Calculated properties

Q: What does PBEsol + Landauer transport give for S_Ni at the Σ5(210)[001] STGB in NiAl (CsCl structure) (segregant areal density 1.36 nm^-2) (remark: the same calculation in r2SCAN missed its lab check on pure metals' clean boundaries; may not be converged)?
A: The specific resistance added to the clean boundary's is 0.222 fΩ m², the specific resistance is 1.01 fΩ m², the mean electron reflection probability is 50.7 % and the Landauer conductance per area is 0.5042 ×10¹⁵ S/m².

Q: What does PBEsol + Landauer transport give for Cl solute at the Σ13(431)[-111] symmetric tilt grain boundary of fcc Cu (on Cu sites, solute coverage 1.02 atoms/nm²) (remark: the same calculation in r2SCAN missed its lab check on pure metals' clean boundaries; may not be converged)?
A: The specific resistance added to the clean boundary's is 0.144 fΩ m², the specific resistance is 0.285 fΩ m², the mean electron reflection probability is 24.8 % and the Landauer conductance per area is 0.8710 ×10¹⁵ S/m².

Q: What does r²SCAN + Landauer transport give for Ta at the Σ9 (221)[1-10] symmetric tilt boundary in body-centred cubic Mo (on Mo sites, solute coverage 3.36 atoms/nm²) (remark: this method missed its lab check on pure metals' clean boundaries; may not be converged)?
A: The specific resistance added to the clean boundary's is -0.174 fΩ m², the specific resistance is 0.720 fΩ m², the mean electron reflection probability is 46.3 % and the Landauer conductance per area is 0.6432 ×10¹⁵ S/m².

Q: What does r²SCAN + Landauer transport give for fcc-Rh bicrystal with interstitial C at the asymmetric Σ27 (1 -4 1)/(-11 -4 5) interface, 35.4° misorientation (site no. 67 of 129 in order of increasing energy from a machine-learning potential, 1.09 solutes per nm²) (remark: this method missed its lab check on pure metals' clean boundaries)?
A: The specific resistance added to the clean boundary's is 0.011 fΩ m², the specific resistance is 0.456 fΩ m², the mean electron reflection probability (incident from the (1 -4 1) grain) is 52.0 %, the mean electron reflection probability (incident from the (-11 -4 5) grain) is 51.6 % and the Landauer conductance per area is 1.135 ×10¹⁵ S/m².

Q: What does r²SCAN + Landauer transport give for interstitial O at the (8 -9 1 12)/(3 2 -5 -18) asymmetric grain boundary (64°) of hcp Ru (site no. 99 of 159 in order of increasing energy from a machine-learning potential, 0.8 solutes per nm²) (remark: this method missed its lab check on pure metals' clean boundaries)?
A: The specific resistance added to the clean boundary's is 0.071 fΩ m², the specific resistance is 0.763 fΩ m², the mean electron reflection probability (incident from the (8 -9 1 12) grain) is 56.0 %, the mean electron reflection probability (incident from the (3 2 -5 -18) grain) is 57.7 % and the Landauer conductance per area is 0.7452 ×10¹⁵ S/m².

Task: estimate the PBEsol + Landauer transport result for the MnP-type NiSi (101) twin boundary with Cl in place of Ni (segregant areal density 0.99 nm^-2) (remark: the same calculation in r2SCAN missed its lab check on pure metals' clean boundaries; a lower structure may exist; may not be converged).
Answer: specific resistance added to the clean boundary's -0.010 fΩ m², specific resistance 1.60 fΩ m², mean electron reflection probability 50.2 % and Landauer conductance per area 0.3145 ×10¹⁵ S/m²

Q: What does PBEsol + Landauer transport give for C in the asymmetric 52.2° Σ75 GB with boundary planes (3 -4 0) and (2 -11 10) in CsCl-structure RuAl (lowest-lying configuration found, 1.5 solute atoms nm⁻²) (remark: the same calculation in r2SCAN missed its lab check on pure metals' clean boundaries)?
A: The specific resistance added to the clean boundary's is 0.178 fΩ m², the specific resistance is 1.46 fΩ m², the mean electron reflection probability (incident from the (3 -4 0) grain) is 66.5 %, the mean electron reflection probability (incident from the (2 -11 10) grain) is 66.6 % and the Landauer conductance per area is 0.4565 ×10¹⁵ S/m².

Task: estimate the r²SCAN + Landauer transport result for substitutional Ni on Si sites at the (011) twin boundary in C54 TiSi2 (0.88 solute atoms per nm², with a the shortest axis and c the longest) (remark: this method missed its lab check on pure metals' clean boundaries; may not be converged).
Answer: specific resistance added to the clean boundary's 0.314 fΩ m², specific resistance 1.14 fΩ m², mean electron reflection probability 41.1 % and Landauer conductance per area 0.3604 ×10¹⁵ S/m²

Q: What does LAK + Landauer transport give for interstitial N at the (112)[1-10] symmetric tilt grain boundary in C11b MoSi2 (segregant areal density 1.22 nm^-2) (remark: the same calculation in r2SCAN missed its lab check on pure metals' clean boundaries; may not be converged; sensitive to the cell, as the crystal has few channels)?
A: The specific resistance added to the clean boundary's is 22.5 fΩ m², the specific resistance is 38.9 fΩ m², the mean electron reflection probability is 81.9 % and the Landauer conductance per area is 0.02107 ×10¹⁵ S/m².

Q: What does r²SCAN + Landauer transport give for Cl at the Σ5 (210)[001] symmetric tilt grain boundary in fcc Ir (substituting for Ir, 3.03 solute atoms per nm²) (remark: this method missed its lab check on pure metals' clean boundaries)?
A: The specific resistance added to the clean boundary's is 0.138 fΩ m², the specific resistance is 0.596 fΩ m², the mean electron reflection probability is 55.0 % and the Landauer conductance per area is 0.9225 ×10¹⁵ S/m².

Q: What does r²SCAN + Landauer transport give for Co substituting for Si at the Σ5 (310)[001] symmetric tilt grain boundary in fluorite CoSi2 (segregant areal density 1.12 nm^-2) (remark: this method missed its lab check on pure metals' clean boundaries; a lower structure may exist; may not be converged)?
A: The specific resistance added to the clean boundary's is 0.020 fΩ m², the specific resistance is 2.38 fΩ m², the mean electron reflection probability is 65.4 % and the Landauer conductance per area is 0.2751 ×10¹⁵ S/m².

Task: estimate the LAK + Landauer transport result for substitutional Cu on Sc sites at the Σ5 (310)[001] STGB in L1₂ Al3Sc (segregant areal density 1.89 nm^-2) (remark: the same calculation in r2SCAN missed its lab check on pure metals' clean boundaries; may not be converged).
Answer: specific resistance added to the clean boundary's 0.7 fΩ m², specific resistance 2.51 fΩ m², mean electron reflection probability 59.1 % and Landauer conductance per area 0.2357 ×10¹⁵ S/m²

Q: What does PBEsol + Landauer transport give for Co at the Σ9 (114)[1-10] symmetric tilt boundary in body-centred cubic W (on W sites, solute coverage 2.35 atoms/nm²) (remark: the same calculation in r2SCAN missed its lab check on pure metals' clean boundaries; the functionals differ widely on the added resistance; what a magnetic solute adds depends strongly on the functional; the functionals differ on the solute's moment; may not be converged; its magnetic state is unsure)?
A: The specific resistance added to the clean boundary's is 0.1 fΩ m², the specific resistance is 1.32 fΩ m², the mean electron reflection probability is 55.7 % and the Landauer conductance per area is 0.4216 ×10¹⁵ S/m².